Formula & Symmetry & Case & Theory & Distance from the B atom to its nearest neighbour, O (charge +5) [Å] & Displacement of the B atom from the lattice site (charge +5) [Å] & Distance from the B atom to its nearest neighbour, O (charge +3) [Å] & Displacement of the B atom from the lattice site (charge +3) [Å] & Distance from the B atom to its nearest neighbour, O (charge +2) [Å] & Displacement of the B atom from the lattice site (charge +2) [Å] \\
\hline
orthorhombic MgZnO$_2$ & Pmc2$_1$, orthorhombic & B$_\text{O}$ defect, an ordered alloy, on the 2a site with 2 Mg + 2 Zn neighbours at a mean 1.98 Å & hybrid DFT (HSE06) & 1.39 & 2.10 & 1.37 & 2.60 & 1.37 & 2.38 \\